First-principles data

a-Al₂O₃ with an OH site density of 7.2 sites/nm², reaction [C4H4N]* + MoCl5 → Cl* + [C4H4N]MoCl4 at a full inhibitor layer of pyrrole (bound by pyrrole + OH* → C4H4N* + H2O; 2.7 per nm²), lateral cell area: 1.11 nm²
functional: rev-vdW-DF2//r2SCAN+rVV10
remark: not checked against measurements; one patch of a glass that a learned potential made; the slab has a lower form
ΔE_rxn (separated reactants → adsorbed products): 0.15 eV
ΔEr for non-interacting reactants going to non-interacting products: 0.24 eV

amorphous carbon-doped silicon oxide (SiCOH) with a methyl/Si molar ratio of two thirds (represented by Si₂₇C₁₈O₄₅H₅₄), reaction Si-CH3 + HCl → Si-Cl + CH4 of one molecule with one Si-CH3 bond, 1.83 Å bond selected for a low-energy activated complex, first shell of 3 O and 1 C for the attacked Si, 3 H and 1 Si for the leaving C, Si–C–neighbor angles 111°, 111°, 111°
functional: r2SCAN+rVV10
remark: this method missed its lab check on reaction energies; the glass is a bond-switching model
ΔEr (free gas + empty glass → reacted glass + free gaseous byproduct, < 0 if favorable): -0.97 eV

amorphous InGaZnO₄ surface bearing 6.9 OH groups per nm², reaction O-H* + O-SiH2(NHtBu)* → (O)2SiH2* + tBuNH2 (later ligand exchange; following O-H* + SiH2(NHtBu)2 → O-SiH2(NHtBu)* + tBuNH2; the grafted Si is bonded to one O of the surface), 1.16 nm² slab cell
functional: HSE06-D3(BJ)//r2SCAN+rVV10
remark: not checked against measurements; may be largely strain; one patch of a glass that a learned potential made; other bonds change too
ΔE_rxn (separated products): 1.33 eV
energy required to desorb the gaseous product: 0.73 eV

non-crystalline SiCN hydrogenated to 39 at.% H (cell formula Si₃₆N₂₂C₂₈H₅₄), reaction Si-H + H2O → Si-OH + H2 of one molecule with one Si-H bond, one representative bond, length 1.49 Å, reacting Si center with 1 H and 3 C neighbors, departing H with 1 Si
functional: PBE0-D3(BJ) on r2SCAN+rVV10 geometries
remark: the same calculation in r2SCAN+rVV10 missed its lab check on reaction energies; the glass is a bond-switching model
ΔEr (free gas + empty glass → reacted glass + free gaseous byproduct, < 0 if favorable): -0.89 eV

the reaction Ru(CH3)Cp(CO)* → Ru(CH3)(CO)* + (Cp)* on Ru(0001)
functional: RPBE//rev-vdW-DF2
remark: this method puts whole depositions too far uphill
surface reaction energy ΔE, each adsorbate in its own cell: -0.58 eV

the reaction Ta(N(CH3)2)* + H* → Ta* + HN(CH3)2* on Al-terminated Al3Ta(110)
functional: RPBE//rev-vdW-DF2
remark: this method puts whole depositions too far uphill
surface reaction energy ΔE, each adsorbate in its own cell: 0.60 eV

Al(CH₃)₃(a) + MoO₂Cl₂(a) → Al(CH₃)₃Cl(a) + MoO₂Cl(a) on a Mo(110) surface
functional: RPBE//rev-vdW-DF2
remark: this method puts whole depositions too far uphill; a pose with a barely broken bond is lower
surface reaction energy ΔE, each adsorbate in its own cell: 0.22 eV

bare Si0.5Ge0.5(100), with buckled dimers (p(2×2)), reaction SiH3Cl → SiH3* + Cl*, 1.22 nm² cell
functional: rev-vdW-DF2//r2SCAN+rVV10
remark: not checked against measurements; one random arrangement of the alloy
ΔE_rxn (separated reactants → adsorbed products): -1.40 eV

breakdown of Ti(NH₂)(HI)I already adsorbed on N/Ti-terminated TiN(100) into Ti(NH₂)I* and HI*
functional: optB88-vdW//rev-vdW-DF2
remark: this method puts whole depositions too far uphill
surface reaction energy ΔE, each adsorbate in its own cell: 0.21 eV

the reaction AlF2* → AlF* + F* on Rh(211)
functional: r2SCAN+rVV10//rev-vdW-DF2
remark: this method puts whole depositions too far uphill; the slab's lower magnetic state isn't used
surface reaction energy ΔE, each adsorbate in its own cell: 0.25 eV

elementary step WO₂Cl₂* + Zn* → WO₂Cl* + ZnCl* on W(110)
functional: r2SCAN+rVV10//rev-vdW-DF2
remark: this method puts whole depositions too far uphill; a pose with a barely broken bond is lower
surface reaction energy ΔE, each adsorbate in its own cell: -0.18 eV

clean Cu(111) surface, reaction TiBr4 → TiBr3* + Br*, lateral cell area: 0.88 nm²
functional: r2SCAN+rVV10
remark: not checked against measurements
ΔE_rxn (separated reactants → adsorbed products): -1.98 eV

*C₂H₅ → *CH₃CH + *H on the Ni/Si-terminated NiSi(111) facet
functional: optB88-vdW//rev-vdW-DF2
remark: not checked against measurements
surface reaction energy ΔE, each adsorbate in its own cell: 0.14 eV

reaction IrO(MeCp)* → IrO* + (MeCp)* on Ir(111)
functional: RPBE//rev-vdW-DF2
remark: this method puts whole depositions too far uphill
surface reaction energy ΔE, each adsorbate in its own cell: -0.63 eV

SiCl₂CH₃* → CH₃* + SiCl₂* on Ru/Si-terminated RuSi(110) with the CsCl structure
functional: rev-vdW-DF2
remark: not checked against measurements
surface reaction energy ΔE, each adsorbate in its own cell: 0.80 eV

amorphous SiO2 with 4.1 Si-CH3 per nm², etch step (*O)3Si(CH3) + HCl(g) → (*O)3SiCl + CH4(g) (HCl replacing CH3), at the Si that starts bonded to O at 1.61, O at 1.64, O at 1.66 and C at 1.84 Å, whose 1.84 Å bond breaks, 1.45 nm² cell
functional: HSE06-D3(BJ)//r2SCAN+rVV10 with a CCSD(T) cluster correction
remark: not checked against measurements; may include the release of crowding strain; one patch of a glass that a learned potential made; one site of one small amorphous model
ΣE(isolated products) − ΣE(isolated reactants): -1.00 eV
ΔE_rxn from isolated reactants to adsorbed products (before desorption): -1.23 eV
E_des of the gaseous product: 0.23 eV